{"formula": "unsupported (112) nanosheet comprising 8 cationic layers of t-Hf0.5Zr0.5O2 (P42/nmc)", "case": "indexed with a = 3.6 Å, b = 3.6 Å, c = 5.2 Å, alternating Hf/Zr layers, coverage of 5 H2O per 37 Å² surface cell on each side", "xc": "LDA on r2SCAN+rVV10 geometries", "remark": "not checked against measurements; it may have no barrier to the lower form; some molecules are loosely bound and turn easily; sensitive to the arrangement of H; only metastable", "magnitude of the vacuum potential step across the slab [eV]": 0.46}